1. (312) tetragonal LiCaCd(BF$_4$)F$_4$ surface (space group No. 119): r²SCAN surface energy per unit area 0.51 J/m²
2. (102) orthorhombic ScNi$_3$ surface (space group No. 26): r²SCAN surface energy per unit area 2.12 J/m²
3. Cs2NaGdHF5 (space group I4mm), (001) surface: r²SCAN surface energy per unit area 0.34 J/m²
4. CaMoO3 (space group Pnma), (010) surface: r²SCAN surface energy per unit area 1.33 J/m²
5. (10$\bar{1}$1) trigonal PbAs$_2$O$_6$ surface (space group No. 162): r²SCAN surface energy per unit area 0.57 J/m²
6. Zr24GeO47 (space group P1), (111) surface: r²SCAN (remark: may be polar) surface energy per unit area 1.39 J/m²
7. (10$\bar{1}$0) hexagonal HfTaN$_2$ surface (space group No. 194): r²SCAN surface energy per unit area 1.91 J/m²
8. TiFeIr2 (space group Fm-3m), (331) surface: r²SCAN surface energy per unit area 2.19 J/m²
9. (100) orthorhombic Mn$_5$Co$_6$Si surface (space group No. 71): r²SCAN surface energy per unit area 2.44 J/m²
10. (100) triclinic La$_4$Sc$_4$PSe$_{10}$Br surface (space group No. 1): r²SCAN (remark: may be polar) surface energy per unit area 0.64 J/m²
11. (012) orthorhombic Sr$_2$BeAs$_2$ surface (space group No. 59): r2SCAN+rVV10 surface energy per unit area 0.76 J/m²
12. Li10Lu10O19 (space group P21/m), (010) surface: r²SCAN surface energy per unit area 1.45 J/m²
13. (511) orthorhombic Mg$_9$Be surface (space group No. 59): r²SCAN surface energy per unit area 0.69 J/m²
14. (110) tetragonal AgCuZnSiS$_4$ surface (space group No. 82): r²SCAN surface energy per unit area 0.65 J/m²
15. (01$\bar{1}$1) trigonal Sr$_9$Lu$_3$ScGa$_2$O$_{18}$ surface (space group No. 147): r²SCAN surface energy per unit area 1.20 J/m²
16. CaMgCu2P2 (space group P-3m1), (10-11) surface: r2SCAN+rVV10 surface energy per unit area 1.12 J/m²